First-principles data

When the reaction RuCl* → Ru* + Cl* on Ru/Si-terminated CsCl-type RuSi(110) precovered with 14.4 Si per nm² (supercell area of 0.97 nm²) is calculated with optB88-vdW//rev-vdW-DF2 (remark: the same calculation in rev-vdW-DF2 missed its lab check on clean surfaces' barriers; the surface itself rearranges), the reverse barrier height, Eb,rev, from products at infinite separation on the surface is 0.36 eV and the ΔEa,app (covered − clean), with gas-phase reference states is -2.34 eV. We ran PBEsol on HSE06 geometries on Ga_Al–Ga_Al in corundum (Al2O3) (charge -1, spin 1/2, about C1 symmetry, nucleus: O with 3 Al at 1.81 to 1.93 Å, 2.27 Å from the atom with the most spin) (remark: this charge is never the stable one) and found that its a_iso(¹⁷O) is -57.5 MHz, its anisotropic ¹⁷O hyperfine coupling constant b (A∥ = a + 2b) is -5.36 MHz, its ¹⁷O nuclear quadrupole coupling e²Qq/h is 2.11 MHz and its net spin within the atom's Voronoi cell is 0.042 electrons. When the surface reaction Al(CH3)2ClI* → Al(CH3)2Cl* + I* over η2-CuAl(001) (Al/Cu termination, b < c < a setting) is calculated with rev-vdW-DF2 (remark: this method missed its lab check), the activation barrier relative to the adsorbed reactant is 0.42 eV. We ran r2SCAN molecular dynamics on the recoil ejection of N from the surface of clean GaN(10-10) surface (T = 0 K, cell area A = 0.99 nm², E_recoil = 8.135 eV, outward and ⊥ surface, outermost N bound to 3 substrate Ga atoms, single trajectory) and found that its upward displacement of the N atom at 5.2 fs is 0.54 angstrom, its upward displacement of the N atom at 11.2 fs is 1.07 angstrom, its upward displacement of the N atom at 17.76 fs is 1.50 angstrom, its upward displacement of the N atom at 27.1 fs is 2.02 angstrom, its upward displacement of the N atom at 37.62 fs is 2.51 angstrom and its upward displacement of the N atom at 51.27 fs is 3.03 angstrom.